Computed values

According to r²SCAN, Sr2YReO6 (P21/c) has a cell volume per atom of 13.8 A^3/atom.
According to r²SCAN, Ca3Al2B14 (#139) (no spin) has a G of 89 GPa and a modulus of elasticity in tension of 220 GPa.